Calculations on a (101) film of Fe8N (about 8 Å thick) with HSE06 yield a calculated band gap of 0.00 eV. With PBEsol, we obtain for the (110) surface of Cr3CN [Cmcm] (10.5 Å film) a calculated band gap of 0.00 eV.